Computed values

tetragonal CsMnBi (#129) / r²SCAN+rVV10 / energy separation to the next valence band of the same spin 0.00 eV